Computed values

At the r²SCAN+rVV10 level, wurtzite aluminum nitride in P6$_3$mc shows a C$_{33}$ of 384 GPa, a C$_{44}$ of 123 GPa and a C$_{66}$ of 134 GPa. As measured, it has a C33 of 390 GPa, a C44 of 125 GPa (wurtzite, 298 K) and a C66 of 131 GPa (single crystal, ultrasonic pulse-echo).